formula; system; functional; remark; ΔEb for hole capture, q = -1 (classical, from potential energy curves along the configuration coordinate) [eV]
monoclinic zirconium dioxide; Ba_{Zr}, net spin 0 μB at charge 0 and 1 μB at charge -1; HISS; "a lower electronic state was found; one charge is never the lowest (negative U); the host also self-traps holes; such barriers missed their lab check, and real ones can be far lower"; 0.06